Computed values

aqueous half-reaction [Cu(NO3)3(H2O)3]⁻ + e⁻ ⇌ [Cu(NO3)3(H2O)]²⁻ + 2 H2O, ligand, in any protonation state: nitrate / PBE0-D3(BJ)/SMD//B3LYP-D4 with 12 explicit outer waters (remark: the method's mean absolute error on like measurements is 0.19 V) / standard reduction potential vs SHE: 0.16 V
aqueous [Ru(C2H6O7P2)(H2O)4]⁺/[Ru(C2H6O7P2)(H2O)4] redox couple, ligand, in any protonation state: 1-hydroxyethane-1,1-diphosphonate / r2SCAN-D4/SMD//B3LYP-D4 with 12 explicit outer waters (remark: the method's mean absolute error on like measurements is 0.30 V) / standard reduction potential vs SHE: -0.38 V
the aqueous half-reaction [WOCl2(OH)2(H2O)]⁻ + e⁻ ⇌ [WCl2(OH)4]²⁻ / r2SCAN-D4/SMD//B3LYP-D4 with 12 explicit outer waters (remark: the method's mean absolute error on like measurements is 0.30 V) / standard reduction potential vs SHE: -1.03 V
the aqueous half-reaction [TiF3(OH)2]⁻ + H2O + H⁺ + e⁻ ⇌ [TiF3(OH)(H2O)2]⁻ / PBE0-D3(BJ)/SMD//B3LYP-D4 with 12 explicit outer waters (remark: the method's mean absolute error on like measurements is 0.19 V) / standard reduction potential vs SHE: -0.08 V
half-reaction [TiCl3(OH)(H2O)2](aq) + H⁺(aq) + e⁻ ⇌ [TiCl3(H2O)3](aq) / ωB97M-V/C-PCM//B3LYP-D4 with no outer waters (remark: the same calculation in ωB97M-V/SMD missed its lab check) / standard reduction potential vs SHE: 0.51 V
the aqueous half-reaction [AsO2(C2O4)(OH)]²⁻ + 2 H⁺ + 2 e⁻ ⇌ [AsO(C2O4)(OH)]²⁻ + H2O, ligand, in any protonation state: oxalate / PBE0-D3(BJ)/SMD//B3LYP-D4 with 12 explicit outer waters (remark: the method's mean absolute error on like measurements is 0.19 V) / standard reduction potential vs SHE: 0.41 V
the aqueous half-reaction [MoOF(OH)3(H2O)]⁻ + e⁻ ⇌ [MoF(OH)5]²⁻ / LC-ωPBE-D3(BJ)/SMD//B3LYP-D4 with no outer waters and a literature proton hydration energy (remark: the same calculation in ωB97M-V/SMD missed its lab check; the method's mean absolute error on like measurements is 0.44 V) / standard reduction potential vs SHE: -1.24 V
reduction [AsO2(HPO4)(OH)]²⁻ + 2 H⁺ + 2 e⁻ = [As(PO4)(OH)2]²⁻ + H2O in aqueous solution, ligand, in any protonation state: phosphate / ωB97M-V/SMD//B3LYP-D4 with no outer waters (remark: this method missed its lab check; the method's mean absolute error on like measurements is 0.49 V) / standard reduction potential vs SHE: 0.51 V